## monoclinic WTi<sub>3</sub>Si<sub>2</sub>Ge<sub>2</sub> (space group Pm, no. 6)
r²SCAN results
volume: 15 Å³ per atom

## ReMoO6 (space group P4212)
PET-MAD-S 1.6 (machine-learned potential) results
volume: 13 Å³ per atom